First-principles data

The (101) surface of SrRh2As2 in I4/mmm (7.6 Å film) was studied in PBEsol, where its surface energy equals 0.93 J/m2. BaCa6Mg2 in P4/mmm was studied in HSE06, where its density of states within about 0.4 eV of the Fermi level equals 0.925 states/eV per atom. A neutral manganese antisite on the palladium site (site 1 of 4) in MnPd9Ni2 in P4/mmm (48-atom host supercell, chemical potentials taken from the elemental phases) was studied in r2SCAN (remark: doubtful: the cells may be in different spin or electronic states, so their differences needn't come from the stated change), where its defect formation energy equals -0.94 eV. Within MS0, the (0001) face of Ta in P63/mmc (13.7 Å thick film) is found to have a density of states within about 0.2 eV of the Fermi level of 1.040 states/eV per atom. Within r2SCAN, Te substituting for Cl in Cs4HClBr2 in P2/m (1 in 4) is found to have a lattice constant a of 8.754 Å, a lattice constant b of 5.046 Å, a lattice constant c of 8.678 Å, a mean distance from the doped site to its 6 nearest neighbours of 3.731 Å and a change in volume per atom of 3.115 %. A neutral missing oxygen atom (5-fold site) in Ni3O4 in Cmmm (supercell size: 28 atoms) was studied in PBEsol (remark: doubtful), where its density of states within about 0.4 eV of the Fermi level equals 0.505 states/eV per atom, its net spin moment of the cell equals 0.083 μB and its largest spin moment on one atom equals 1.254 μB. Within r2SCAN, ZrNi2 in I4/mmm is found to have a density of states within about 0.4 eV of the Fermi level of 0.814 states/eV per atom. Within r2SCAN, Mg3CdO4 in Pmn21 is found to have a lattice constant a of 6.705 Å, a lattice constant b of 5.797 Å and a lattice constant c of 5.270 Å. Within r2SCAN, the (11-20) surface of CsLaTe2 in R3m (9.3 Å film) is found to have an ionization energy of 4.44 eV. A neutral rhodium antisite on the copper site in ScRhCu4 in F-43m (24-atom host supercell, chemical potentials taken from the elemental phases) was studied in HSE06 (remark: doubtful: it includes the strain energy of another functional's geometry), where its defect formation energy equals -0.32 eV. Within PBEsol, EuMn2As2 in P-3m1 is found to have a density of states within about 0.4 eV of the Fermi level of 1.605 states/eV per atom and a largest spin moment on one atom of 6.676 μB. Within r²SCAN+rVV10, the (110) face of RuPt in P4/mmm (11.4 Å thick film) is found to have a density of states within about 0.2 eV of the Fermi level of 1.394 states/eV per atom.